| crystal | symmetry | functional | result |
|---|---|---|---|
| GaZrMg | #139 | DFT-r2SCAN | interband imaginary permittivity ε″ at 3 eV 13; interband imaginary permittivity ε″ at 5 eV 12 |
| U3MgCs2O12 | #166 | DFT-r2SCAN | minimum U–O interatomic distance 1.90 Å; minimum Mg–O interatomic distance 2.07 Å; minimum Cs–O interatomic distance 3.34 Å |